Computed values

MgHg<sub>2</sub>CdS<sub>4</sub> in I-42m, tetragonal, temperature: 300, mass of: Hg, mass: 112.4 by Boltzmann equation in r2SCAN, with Hg's mass set to 112.4 → relative coherence contribution to the lattice thermal conductivity at 300 K (BTE, r2SCAN, one element's mass changed) 10.53 %, relative weight of four-phonon processes in the scattering of heat-conducting phonons at 300 K after changing the mass of one atomic species (r2SCAN Boltzmann transport) 38.8 %, Λ<sub>50</sub> at 300 K (phonon BTE, r2SCAN, mass of one element changed) 31.0 nm, lattice thermal conductivity along the a axis at 300 K from the Boltzmann transport equation in r2SCAN with the atomic mass of one element changed 1.39 W m⁻¹ K⁻¹, κ<sub>l</sub>,b (300 K, BTE, r2SCAN, mass substitution on one element) 1.39 W m⁻¹ K⁻¹, r²SCAN Boltzmann transport lattice thermal conductivity κ<sub>lat</sub> along c at 300 K with an artificial mass for one element 0.99 W m⁻¹ K⁻¹
BiGa<sub>2</sub>Se<sub>4</sub> in P4/nnc, tetragonal, temperature: 300, mass of: Se, mass: 32.1 by Boltzmann equation in r2SCAN+rVV10, with Se's mass set to 32.1 → relative coherence contribution to the lattice thermal conductivity at 300 K (BTE, r2SCAN, one element's mass changed) 4.40 %, relative weight of four-phonon processes in the scattering of heat-conducting phonons at 300 K after changing the mass of one atomic species (r2SCAN Boltzmann transport) 5.8 %, Λ<sub>50</sub> at 300 K (phonon BTE, r2SCAN, mass of one element changed) 57.5 nm, lattice thermal conductivity along the a axis at 300 K from the Boltzmann transport equation in r2SCAN with the atomic mass of one element changed 2.70 W m⁻¹ K⁻¹, κ<sub>l</sub>,b (300 K, BTE, r2SCAN, mass substitution on one element) 2.70 W m⁻¹ K⁻¹, r²SCAN Boltzmann transport lattice thermal conductivity κ<sub>lat</sub> along c at 300 K with an artificial mass for one element 5.75 W m⁻¹ K⁻¹
Mg<sub>2</sub>CdZn<sub>2</sub>S<sub>5</sub> in I-4m2, tetragonal, temperature: 300, mass of: Cd, mass: 200.6 by Boltzmann equation in r2SCAN, with Cd's mass set to 200.6 → relative coherence contribution to the lattice thermal conductivity at 300 K (BTE, r2SCAN, one element's mass changed) 2.00 %, relative weight of four-phonon processes in the scattering of heat-conducting phonons at 300 K after changing the mass of one atomic species (r2SCAN Boltzmann transport) 13.0 %, Λ<sub>50</sub> at 300 K (phonon BTE, r2SCAN, mass of one element changed) 55.9 nm, lattice thermal conductivity along the a axis at 300 K from the Boltzmann transport equation in r2SCAN with the atomic mass of one element changed 9.42 W m⁻¹ K⁻¹, κ<sub>l</sub>,b (300 K, BTE, r2SCAN, mass substitution on one element) 9.42 W m⁻¹ K⁻¹, r²SCAN Boltzmann transport lattice thermal conductivity κ<sub>lat</sub> along c at 300 K with an artificial mass for one element 4.93 W m⁻¹ K⁻¹
CsPd<sub>2</sub>O<sub>3</sub> in R-3m, rhombohedral, temperature: 300, grain: 20, mass of: Cs, mass: 23.0 by Boltzmann equation in r2SCAN, with Cs's mass set to 23 → relative coherence contribution to the lattice thermal conductivity at 300 K (BTE, r2SCAN, one element's mass changed) 1.93 %, relative weight of four-phonon processes in the scattering of heat-conducting phonons at 300 K after changing the mass of one atomic species (r2SCAN Boltzmann transport) 8.1 %, Λ<sub>50</sub> at 300 K (phonon BTE, r2SCAN, mass of one element changed) 60.6 nm, lattice thermal conductivity along the a axis at 300 K from the Boltzmann transport equation in r2SCAN with the atomic mass of one element changed 15.85 W m⁻¹ K⁻¹, κ<sub>l</sub>,b (300 K, BTE, r2SCAN, mass substitution on one element) 15.85 W m⁻¹ K⁻¹, r²SCAN Boltzmann transport lattice thermal conductivity κ<sub>lat</sub> along c at 300 K with an artificial mass for one element 3.16 W m⁻¹ K⁻¹
Ga2Ge2S5 in Pna21, temperature: 300, mass of: Ge, mass: 118.7 by Boltzmann equation in r2SCAN, with Ge's mass set to 118.7 → relative coherence contribution to the lattice thermal conductivity at 300 K (BTE, r2SCAN, one element's mass changed) 5.01 %, relative weight of four-phonon processes in the scattering of heat-conducting phonons at 300 K after changing the mass of one atomic species (r2SCAN Boltzmann transport) 4.6 %, Λ<sub>50</sub> at 300 K (phonon BTE, r2SCAN, mass of one element changed) 86.8 nm, lattice thermal conductivity along the a axis at 300 K from the Boltzmann transport equation in r2SCAN with the atomic mass of one element changed 3.12 W m⁻¹ K⁻¹, κ<sub>l</sub>,b (300 K, BTE, r2SCAN, mass substitution on one element) 2.78 W m⁻¹ K⁻¹, r²SCAN Boltzmann transport lattice thermal conductivity κ<sub>lat</sub> along c at 300 K with an artificial mass for one element 2.16 W m⁻¹ K⁻¹
Cd<sub>5</sub>OS<sub>4</sub> in I-4m2, tetragonal, temperature: 300, mass of: O, mass: 79.0 by Boltzmann equation in r2SCAN+rVV10, with O's mass set to 79 → relative coherence contribution to the lattice thermal conductivity at 300 K (BTE, r2SCAN, one element's mass changed) 3.51 %, relative weight of four-phonon processes in the scattering of heat-conducting phonons at 300 K after changing the mass of one atomic species (r2SCAN Boltzmann transport) 29.5 %, Λ<sub>50</sub> at 300 K (phonon BTE, r2SCAN, mass of one element changed) 33.9 nm, lattice thermal conductivity along the a axis at 300 K from the Boltzmann transport equation in r2SCAN with the atomic mass of one element changed 4.80 W m⁻¹ K⁻¹, κ<sub>l</sub>,b (300 K, BTE, r2SCAN, mass substitution on one element) 4.80 W m⁻¹ K⁻¹, r²SCAN Boltzmann transport lattice thermal conductivity κ<sub>lat</sub> along c at 300 K with an artificial mass for one element 3.06 W m⁻¹ K⁻¹
ordered ZnSe<sub>0.2</sub>S<sub>0.8</sub> in I-4m2, tetragonal, temperature: 300, mass of: Se, mass: 32.1 by Boltzmann equation in r2SCAN, with Se's mass set to 32.1 → relative coherence contribution to the lattice thermal conductivity at 300 K (BTE, r2SCAN, one element's mass changed) 1.14 %, relative weight of four-phonon processes in the scattering of heat-conducting phonons at 300 K after changing the mass of one atomic species (r2SCAN Boltzmann transport) 21.0 %, Λ<sub>50</sub> at 300 K (phonon BTE, r2SCAN, mass of one element changed) 280.0 nm, lattice thermal conductivity along the a axis at 300 K from the Boltzmann transport equation in r2SCAN with the atomic mass of one element changed 29.49 W m⁻¹ K⁻¹, κ<sub>l</sub>,b (300 K, BTE, r2SCAN, mass substitution on one element) 29.49 W m⁻¹ K⁻¹, r²SCAN Boltzmann transport lattice thermal conductivity κ<sub>lat</sub> along c at 300 K with an artificial mass for one element 24.29 W m⁻¹ K⁻¹
SrMg<sub>2</sub>Sb<sub>2</sub> in P-3m1, trigonal, temperature: 300, mass of: Mg, mass: 65.4 by Boltzmann equation in r2SCAN, with Mg's mass set to 65.4 → relative coherence contribution to the lattice thermal conductivity at 300 K (BTE, r2SCAN, one element's mass changed) 1.48 %, relative weight of four-phonon processes in the scattering of heat-conducting phonons at 300 K after changing the mass of one atomic species (r2SCAN Boltzmann transport) 7.5 %, Λ<sub>50</sub> at 300 K (phonon BTE, r2SCAN, mass of one element changed) 23.8 nm, lattice thermal conductivity along the a axis at 300 K from the Boltzmann transport equation in r2SCAN with the atomic mass of one element changed 4.51 W m⁻¹ K⁻¹, κ<sub>l</sub>,b (300 K, BTE, r2SCAN, mass substitution on one element) 4.51 W m⁻¹ K⁻¹, r²SCAN Boltzmann transport lattice thermal conductivity κ<sub>lat</sub> along c at 300 K with an artificial mass for one element 3.78 W m⁻¹ K⁻¹